Crystal & Space group & Theory & Magnetization M [μ_B/atom] \\
\hline
trigonal Li2PdBr6 & No. 162 & r2SCAN+rVV10 & 0.00 \\